DFT results

DFT-r2SCAN run on Y2TiSnO7 (space group Imma) finished: E(VB) − E(VB−1) = 0.00 eV
r2SCAN+rVV10 run on Tl₃BiI₄Br₂ (space group C2) finished: E(VB) − E(VB−1) = 0.48 eV
r2SCAN+rVV10 run on MgCd₃Te₄ (space group Amm2) finished: E(VB) − E(VB−1) = 0.00 eV
DFT-r2SCAN run on Ba₂CaMgAl₂F₁₄ (space group C2/c) finished: E(VB) − E(VB−1) = 0.00 eV
DFT-r2SCAN run on Li2RaMg(PO4)2 (space group P-3) finished: E(VB) − E(VB−1) = 0.00 eV
r2SCAN+rVV10 run on C₉H₁₃NO₄ (space group P2₁) finished: E(VB) − E(VB−1) = 0.00 eV
r2SCAN+rVV10 run on Rb2Y2TeSe3 (space group P3m1) finished: E(VB) − E(VB−1) = 0.00 eV
DFT-r2SCAN run on Rb₄Cd₂PbSn (space group Amm2) finished: E(VB) − E(VB−1) = 0.43 eV
r2SCAN+rVV10 run on Cd3In2Se3S3 (space group R3) finished: E(VB) − E(VB−1) = 0.00 eV
r2SCAN+rVV10 run on Na₂CaThSe₄ (space group P2/m) finished: E(VB) − E(VB−1) = 0.00 eV
DFT-r2SCAN run on K₃LuGe₂O₇ (space group P6₃/mmc) finished: E(VB) − E(VB−1) = 0.00 eV
DFT-r2SCAN run on TiNb₂O₇ (space group P1) finished: E(VB) − E(VB−1) = 0.03 eV